First-principles data

gaseous CoCp(NH3), name: ammine(cyclopentadienyl)cobalt | ωB97M-V//ωB97X-D3(BJ) | Co 3d share of the orbital emptied by vertical ionization 92 % | C 2p share of the orbital emptied by vertical ionization 6 % | root-mean-square radius of the orbital emptied by vertical ionization 1.0 Å
gaseous Co(OAc)2, name: bis(acetato)cobalt | ωB97M-V//ωB97X-D3(BJ) (remark: an electronic state is unsure) | Co 3d share of the orbital emptied by vertical ionization 90 % | Co 4s share of the orbital emptied by vertical ionization 5 % | root-mean-square radius of the orbital emptied by vertical ionization 0.9 Å